Computed values

monoclinic hafnium(IV) oxide (P21/c), Te_O, charge +1, spin 1/2, on the O site with 3 Hf at a mean 2.08 Å, about C1 symmetry, nucleus: Hf with 6 O at 2.02 to 2.29 Å and 1 Te at 2.68 Å, 2.68 Å from the atom with the most spin; PBEsol on HSE06 geometries (remark: this charge is never the stable one; the isotropic part lacks core polarization); isotropic ¹⁷⁷Hf hyperfine coupling a 85.0 MHz; axial ¹⁷⁷Hf hyperfine coupling b (A∥ = a + 2b) 11.4 MHz